First-principles data

adsorbate-free Rh(111), reaction ZnEt* → Zn* + Et* (further dissociation; following ZnEt2 → ZnEt* + Et*; the grafted Zn is bonded to three Rh of the surface), surface supercell of 0.99 nm² | r2SCAN+rVV10 (remark: r2SCAN+rVV10's magnetism here may be an artefact) | Bader partial charge of the reacting rhodium atom at the transition state 0.06 e | Bader partial charge of the reacting zinc atom at the transition state 0.42 e | Bader partial charge of the reacting carbon atom at the transition state -0.12 e